We ran HSE06 (partly with r²SCAN force constants) + T-matrix on a P_N center in beta-Si3N4 (6h N site, charge +1, 1 unpaired electron) (remark: not checked against measurements; the defect's scattering is probably a little low; a weak resonance can come from the cell's size; leaves out scattering by the defect's spin or reorientation; this method makes the pure crystal's conductivity far too high) and found that its resonance frequency for phonon scattering is 2.8 THz.

We ran r²SCAN + T-matrix on interstitial Si in zinc-blende BP in F-43m (neutral) (remark: not checked against measurements) and found that its resonance frequency for phonon scattering is 4.6 THz.

When a H_i center in wurtzite GaN in P63mc, No. 186 (defect charge of +1) is calculated with r²SCAN + T-matrix (remark: not checked against measurements; the defect's scattering is probably a little low; a weak resonance can come from the cell's size; rough, as an atom is too loosely held to be harmonic), the resonance frequency for phonon scattering is 2.6 THz.

When a Ga_Mg center in rock-salt MgO (defect charge of +1) is calculated with PBEsol (partly with r²SCAN force constants) + T-matrix (remark: not checked against measurements; the defect's scattering is probably a little low; a weak resonance can come from the cell's size), the resonance frequency for phonon scattering is 5.5 THz.

When a Ni_Si center in zinc-blende SiC (-1 charge state with 3 unpaired e⁻) is calculated with r²SCAN + T-matrix (remark: not checked against measurements; the defect's scattering is probably a little low; a weak resonance can come from the cell's size; leaves out scattering by the defect's spin or reorientation), the resonance frequency for phonon scattering is 5.9 THz.

When a Pd_C center in diamond (C) (-1 charge state with 3 unpaired e⁻) is calculated with PBEsol (partly with r²SCAN force constants) + T-matrix (remark: not checked against measurements; leaves out scattering by the defect's spin or reorientation; from a small supercell, whose images affect the defect strongly), the resonance frequency for phonon scattering is 5.6 THz.

When Li on Ge's site in diamond-cubic Ge in Fd-3m (charge -3, Li relaxed off the site, like an interstitial beside a vacancy) is calculated with PBEsol (partly with r²SCAN force constants) + T-matrix (remark: not checked against measurements; rough, as its electronic state depends on the k-points; the host's gap nearly or wholly closes in this functional; rough, as a distortion around the defect is nearly unstable; the force constants are rough; sensitive to a small gap between the defect's levels), the resonance frequency for phonon scattering is 1.2 THz.

When an Y_B center in cubic BN (neutral charge state) is calculated with r²SCAN + T-matrix (remark: not checked against measurements), the resonance frequency for phonon scattering is 4.6 THz.

When a F_i center in Si-I (defect charge of -1) is calculated with PBEsol (partly with r²SCAN force constants) + T-matrix (remark: not checked against measurements), the resonance frequency for phonon scattering is 2.6 THz.

When a W_In center in ZnInGaO4 in R3m, No. 160 (ordered structure, +3 charge state) is calculated with PBEsol (partly with r²SCAN force constants) + T-matrix (remark: not checked against measurements; the defect's scattering is probably a little low; a weak resonance can come from the cell's size; the change in the bonds probably reaches beyond the atoms calculated; the real, disordered material conducts heat much less well), the resonance frequency for phonon scattering is 1.5 THz.

We ran HSE06 (partly with r²SCAN force constants) + T-matrix on W on Al's site in zinc-blende AlP in F-43m (charge +1, 2 unpaired electrons) (remark: not checked against measurements; the defect's scattering is probably a little low; a weak resonance can come from the cell's size; leaves out scattering by the defect's spin or reorientation) and found that its resonance frequency for phonon scattering is 2.2 THz.

We ran PBEsol (partly with r²SCAN force constants) + T-matrix on a La_Al center in wurtzite AlN in P63mc, No. 186 (neutral charge state) (remark: not checked against measurements; from a small supercell, whose images affect the defect strongly) and found that its resonance frequency for phonon scattering is 2.5 THz.

We ran r²SCAN + T-matrix on interstitial O in zinc-blende GeSi in F-43m (ordered model, neutral) (remark: not checked against measurements; the real, disordered material conducts heat much less well; rough, as an atom is too loosely held to be harmonic) and found that its resonance frequency for phonon scattering is 1.1 THz.

We ran HSE06 (partly with r²SCAN force constants) + T-matrix on a Sb_P center in zinc-blende InP in F-43m, No. 216 (neutral charge state) (remark: not checked against measurements) and found that its resonance frequency for phonon scattering is 1.6 THz.

When a Sn_Al center in sapphire (Al2O3) (defect charge of +1) is calculated with PBEsol (partly with r²SCAN force constants) + T-matrix (remark: not checked against measurements; the defect's scattering is probably a little low; a weak resonance can come from the cell's size), the resonance frequency for phonon scattering is 4.5 THz.

When a H_As center in zinc-blende GaAs in F-43m, No. 216 (q = -2, off-site relaxation to a geometry resembling H_i + neighboring vacancy) is calculated with r²SCAN + T-matrix (remark: not checked against measurements; the defect's scattering is probably a little low; a weak resonance can come from the cell's size; rough, as an atom is too loosely held to be harmonic), the resonance frequency for phonon scattering is 0.84 THz.